Simulation summary

BLYP run on Fe4Co(110) surface (I4/m), film thickness 9.0 Å (remark: doubtful: it includes the strain energy of another functional's geometry) finished: surface energy = 2.14 J/m²
PBEsol run on rutile VO2(100) surface, film thickness 4.5 Å finished: work function = 5.44 eV; vs experimental value: VO2 (P21/c): work function 4.81 eV
MACE-MPA-0 (machine-learned potential) run on Mn3Sn(0001) surface (P63/mmc), film thickness 4.2 Å finished: surface energy = 1.15 J/m²
PBE run on TiVC2 (R-3m) finished: formation energy = -0.71 eV per atom
MACE-MPA-0 (machine-learned potential) run on Ti2TaAl3(110) surface (Pmmm), film thickness 9.2 Å finished: surface energy = 1.68 J/m²
PBE run on NaSbSSe (R3m), Sb_{i}^{0} center, 28-atom cell, chemical potentials of the pure elements (remark: doubtful) finished: formation energy = 2.57 eV
PBEsol run on MnO, (110) film, ~9 Å thick (remark: not the ground state) finished: work function = 3.56 eV
r²SCAN run on chalcopyrite CuGaSe2 (I-42d), Mg_{Cu} center, 12.5% Mg substitution finished: lattice constant a = 5.658 Å, lattice constant c = 11.22 Å, mean distance from the doped site to its 4 nearest neighbours = 2.558 Å, change in volume per atom = 2.853 %
PET-OMAD-S (machine-learned potential) run on PdAuAl4 (R-3m) (remark: without LO-TO splitting) finished: highest zone-center phonon = 282 cm⁻¹
optB86b-vdW run on TiH2, (111) film, ~8 Å thick finished: density of states within about 0.2 eV of the Fermi level = 0.761 states/eV per atom
PBE run on BaS2 (C2/c), As_{S} center, 6.25% As substitution finished: lattice constant a = 9.360 Å, lattice constant b = 4.802 Å, lattice constant c = 9.119 Å, mean distance from the doped site to its nearest neighbour = 2.256 Å, change in volume per atom = 1.010 %
PBEsol run on MoP (P3m1), Se_{P} center, substitution level 1/18 finished: density of states within about 0.4 eV of the Fermi level = 0.400 states/eV per atom